Calculated properties

At the r2SCAN + T-matrix and Boltzmann transport level, Sr substituting for Si (SrSi) in 3C-silicon carbide (#216) (net charge: +2, unpaired electrons: 2, free-carrier scattering omitted) (remark: this method missed its lab check on dopants that give free carriers; the defect's scattering is probably a little low; leaves out scattering by the defect's spin or reorientation; may not be converged in the phonon mesh) shows a κL at 300 K with 1 × 10¹⁷ defects/cm³ of 502 W m-1 K-1, a κ_lat(300 K) at a defect concentration of 1×10¹⁸ cm⁻³ of 480 W m-1 K-1, a κph (T = 300 K, n_def = 1 × 10¹⁹ cm⁻³) of 380 W m-1 K-1 and a phononic thermal conductivity at 300 K with 1 × 10²⁰ defects per cubic centimeter of 179 W m-1 K-1.